* cyclo[C(CHCH$_{3}$)CHCHCHCH]* + O* → cyclo[C(CHCH$_{2}$)CHCHCHCH]* + OH* on Ru(10-11): rev-vdW-DF2 C-H distance in the transition state (breaking bond) 1.42 Å, H-O distance in the transition state (forming bond) 1.34 Å, magnitude of the transition state's imaginary frequency (rigid slab) 1460 cm-1, net Bader charge on the adsorbate in the transition state -1.29 e, zero-point correction to the forward barrier -0.14 eV
* the reaction CHOH* → COH* + H* on Mo(110): rev-vdW-DF2 C-H distance in the transition state (breaking bond) 1.39 Å, magnitude of the transition state's imaginary frequency (rigid slab) 389 cm-1, net Bader charge on the adsorbate in the transition state -0.82 e, zero-point correction to the forward barrier -0.11 eV